Calculated properties

Crystal; Space group; Functional; Density [g/cm³]; Energy above competing phases [meV/atom]; Cohesive energy [eV/atom]; States at Fermi level [per eV per atom]
Nb₃Ir₂SnO; Fd3̄m; r2SCAN; 12.25; 232; 6.51; 0.63